First-principles data

[LDA] tetragonal AsGeTa [I4mm]: E_form = -0.33 eV atom⁻¹
[PBEsol+SOC] orthorhombic CoGe [Pnma], on the lattice of CoSi: magnetic moment = 0.05 Bohr magnetons per atom
[r²SCAN] trigonal BaGe2LaZn2 [P-3m1]: intrinsic resistivity at 300 K = 113.1 μΩ-cm
[PET-OMat-S+D3(BJ) (machine-learned potential)] orthorhombic AsBGaSb [I212121]: V/N = 20.2 Å3/atom